| crystal | space group | theory | result |
|---|---|---|---|
| AlSnTe2 | P4/mmm | PET-OMat-S (machine-learned potential) | formation energy -0.19 eV/atom |
| Ga₂AlAs₂Sb | P3m1, trigonal | PET-MAD-S 1.6 (machine-learned potential) | volume 24.8 Å³/atom |